Simulation summary

DFT-r2SCAN gives tetragonal Sr$_{4}$PdO$_{5}$ (I4/m) (non-spin-polarized) a ΔE$_{f}$ of -2.34 eV/atom.
As measured, MgCO3 (R-3c) has a cohesive energy of 2725 kJ/mol, or 5.649 eV per atom (standard enthalpy of atomisation). As measured, MgCO3 (magnesite, R-3c) has a density of 3.037 g/cm³ (given as specific gravity). r2SCAN+rVV10 predicts that MgCO3 (Cmcm) has a ρ$_{calc}$ of 2.96 g cm⁻³ and a cohesion energy of 5.82 eV/atom.
DFT-r2SCAN predicts that monoclinic barium ruthenium trioxide (P2$_{1}$/m) has an incompressibility of 79 GPa.
DFT-r2SCAN gives tetragonal ScFe$_{2}$Co$_{4}$Pt$_{9}$ (P4/mmm) a ΔE$_{f}$ of -0.41 eV/atom.
DFT-r2SCAN predicts that Zr30In4BCBi18 (P31m) has an incompressibility of 98 GPa.
DFT-r2SCAN gives the (11-1) surface of Ti3TaOs5Ge (P21/m) a surface energy of 2.87 J/m^2.
DFT-r2SCAN gives a silver interstitial in monoclinic TlHfF$_{7}$ (P2$_{1}$) a relaxation volume of one Ag interstitial of 25.1 Å3 and a M$_{tot}$(host cell + one Ag atom) − M$_{tot}$(host cell) of 0.00 μ_B.
DFT-r2SCAN gives monoclinic DyRuSi$_{2}$ (P2$_{1}$/m) an atomic volume of 17.5 Å3/atom.